DFT results

Ba4Al6O13 [R32] by HSE06 → calculated smallest direct band-gap energy E$_g$,dir 5.13 eV
CuAl3O6 [C2] by r2SCAN+U, at 300 K with vibrations → vibrationally corrected r²SCAN+U equilibrium volume at room temperature 8.85 Å^3/atom